Computed values

transition-state theory on optB88-vdW//r²SCAN+rVV10 (no better than guessing on published processes) predicts that the initial uptake of MoOCl4 with no inhibitor on Cl-terminated Si(100)-(2×1) (one Cl per dimer atom) vs. a-SiO2 (4.1 OH/nm²) (precursor pressure at the surface 10 Pa) (remark: r2SCAN+rVV10 missed its lab check on sticking probabilities; first steps on ideal surfaces, not a film's selectivity; one patch of a glass that a learned potential made; the limits are for a further step that takes 1 s or no time; the slab has a lower form; this approach missed its lab check on selectivity; uptake on Cl-terminated Si may be too low) has a lower-limit uptake-rate ratio of chlorine-passivated silicon to SiO2 at 250 °C (log10 scale) of -14.1, a lower-limit uptake-rate ratio of chlorine-passivated silicon to SiO2 at 400 °C (log10 scale) of -13.6, a lower-limit uptake-rate ratio of chlorine-passivated silicon to SiO2 at 550 °C (log10 scale) of -13.2, an upper-bound log10 relative uptake rate on Cl-passivated Si with respect to SiO2 at 250 °C of -8.4, an upper-bound log10 relative uptake rate on Cl-passivated Si with respect to SiO2 at 400 °C of -6.6 and an upper-bound log10 relative uptake rate on Cl-passivated Si with respect to SiO2 at 550 °C of -5.3.